DFT results

vacuum-separated Hf<sub>0.5</sub>Zr<sub>0.5</sub>O<sub>2</sub> (110) slab containing 8 cation layers and constructed from the monoclinic structure (space group P21/c), layered Hf/Zr ordering, 1 adsorbed HCl per face, 38 Å² surface cell
functional: r2SCAN+rVV10
remark: not checked against measurements; sensitive to the arrangement of H
mean bond length of Cl bound to 1 cation (at the face with the lower vacuum level): 2.40 Å
mean Bader charge of Cl bound to 1 cation (at the face with the lower vacuum level): -0.69 e
average bond length d<sub>avg</sub> of O coordinated to 3 metal atoms at the surface with lower E<sub>vac</sub>: 2.09 Å
mean Bader partial charge of O with cation coordination number 3 at the lower-vacuum-level termination: -1.29 e
average bond length of 2-fold cation-coordinated OH at the termination with the lower vacuum level: 2.17 Å
atoms-in-molecules (AIM) charge averaged over OH species bonded to 2 cations on the face with the lower-lying vacuum level: -0.69 e